Simulation summary

tetragonal Mn₁₅Ge₅C₄ (P4/m) was studied in r2SCAN meta-GGA, where its density equals 6.46 g/cm³, its energy above competing phases equals 45 meV/atom, its cohesive energy equals 4.20 eV/atom and its states at Fermi level equals 0.42 per eV per atom. Ti18Al5Sn7N9 (Cm) was studied in DFT (PBEsol), where its density equals 5.87 g/cm³, its energy above competing phases equals 19 meV/atom and its states at Fermi level equals 0.44 per eV per atom. CsTbHgSe3 (Cmcm) was studied in r2SCAN+rVV10, where its density equals 6.53 g/cm³ and its energy above competing phases equals -15 meV/atom. monoclinic Ni₃RhPt₂ intermetallic (C2/m) was studied in r2SCAN meta-GGA, where its density equals 14.15 g/cm³, its energy above competing phases equals 23 meV/atom, its cohesive energy equals 5.20 eV/atom and its states at Fermi level equals 0.66 per eV per atom. ZrPd6Sn (Fm-3m) was studied in r2SCAN meta-GGA, where its density equals 11.01 g/cm³, its energy above competing phases equals 38 meV/atom, its cohesive energy equals 4.82 eV/atom and its states at Fermi level equals 0.21 per eV per atom. tetragonal cesium zinc telluride (Cs₂ZnTe₂) (P4₂/mcm) was studied in DFT (PBEsol), where its density equals 4.73 g/cm³ and its energy above competing phases equals 29 meV/atom. Within r2SCAN meta-GGA, rhombohedral palladium antimonide (Pd₂₀Sb₇) (R-3) is found to have a density of 11.05 g/cm³, an energy above competing phases of -5 meV/atom, a cohesive energy of 4.14 eV/atom and a states at Fermi level of 0.34 per eV per atom. In experiments on it, the density is 11.3 g/cm³ (rhombohedral, X-ray diffraction). Within r2SCAN meta-GGA, trigonal NaMgAlB₂₆C₆N₂₀ (P312) is found to have a density of 2.28 g/cm³, an energy above competing phases of 93 meV/atom and a cohesive energy of 6.58 eV/atom. tetragonal scandium carbide (Sc₂C₃) (I4/mmm) was studied in r2SCAN meta-GGA, where its density equals 3.63 g/cm³, its energy above competing phases equals 40 meV/atom, its cohesive energy equals 6.66 eV/atom and its states at Fermi level equals 0.21 per eV per atom. MnGe16MoSi6O48 (P1) was studied in r2SCAN meta-GGA, where its density equals 3.86 g/cm³, its energy above competing phases equals 91 meV/atom and its cohesive energy equals 5.32 eV/atom. Within r2SCAN meta-GGA, chalcopyrite BeGeP₂ is found to have a density of 3.41 g/cm³, an energy above competing phases of -41 meV/atom and a cohesive energy of 3.95 eV/atom. monoclinic lanthanum actinium nitride (LaAcN₂) (Pc) was studied in r2SCAN+rVV10, where its density equals 8.21 g/cm³, its energy above competing phases equals 1 meV/atom and its cohesive energy equals 5.89 eV/atom. Within HSE06 hybrid DFT, triclinic Y₇TiGeW₇O₃₂ (P1) is found to have a density of 7.10 g/cm³ and an energy above competing phases of 182 meV/atom. Within r2SCAN meta-GGA, hexagonal Rb₂BeSiO₄ (P6₃mc) is found to have a density of 4.00 g/cm³, an energy above competing phases of 64 meV/atom and a cohesive energy of 5.23 eV/atom. orthorhombic SrSmSbS₄ (Pnma) was studied in r2SCAN+rVV10, where its density equals 4.81 g/cm³ and its energy above competing phases equals -7 meV/atom. Within r2SCAN meta-GGA, orthorhombic tantalum ruthenium gallium germanide (Ta₃Ru₁₂Ga₁₀Ge) (Amm2) is found to have a density of 11.44 g/cm³, an energy above competing phases of 22 meV/atom and a states at Fermi level of 0.20 per eV per atom. Within r2SCAN meta-GGA, triclinic Ca₂PbSnSi₂O₁₀ (P-1) is found to have a density of 5.11 g/cm³, an energy above competing phases of 9 meV/atom and a cohesive energy of 5.57 eV/atom. cubic indium titanium oxide (In₂Ti₂O₇) (Fd-3m) was studied in r2SCAN meta-GGA, where its density equals 5.91 g/cm³, its energy above competing phases equals 111 meV/atom and its cohesive energy equals 5.64 eV/atom. Co5ZnGeSi (Pmmn) was studied in r2SCAN meta-GGA, where its density equals 8.58 g/cm³, its energy above competing phases equals 37 meV/atom, its cohesive energy equals 4.33 eV/atom and its states at Fermi level equals 0.47 per eV per atom. spinel ZnIn₂O₄ was studied in r2SCAN meta-GGA, where its density equals 6.70 g/cm³, its energy above competing phases equals 32 meV/atom and its cohesive energy equals 4.25 eV/atom. Within r2SCAN meta-GGA, orthorhombic molybdenum cobalt boride (MoCoB) (Pnma) is found to have a density of 9.12 g/cm³, an energy above competing phases of 4 meV/atom, a cohesive energy of 5.87 eV/atom and a states at Fermi level of 0.26 per eV per atom. orthorhombic lithium indium nitride (Li₆InN₃) (Pnma) was studied in r2SCAN meta-GGA, where its density equals 3.42 g/cm³, its energy above competing phases equals 6 meV/atom and its cohesive energy equals 3.06 eV/atom. rhombohedral GaSnS₃Cl (R-3) was studied in r2SCAN+rVV10, where its density equals 3.51 g/cm³, its energy above competing phases equals 81 meV/atom and its cohesive energy equals 3.54 eV/atom. Ti2AlSi3 (Amm2) was studied in r2SCAN meta-GGA, where its density equals 3.94 g/cm³, its energy above competing phases equals 7 meV/atom, its cohesive energy equals 5.04 eV/atom and its states at Fermi level equals 0.33 per eV per atom.